First-principles data

compound  symmetry  functional  result
NaSr2InBr6  R3  HSE  unit-cell edge length a 7.864 Å; unit-cell edge length c 20.89 Å
Sc4WRu5  P4/mmm  OFR2  calculated Eg 0.00 eV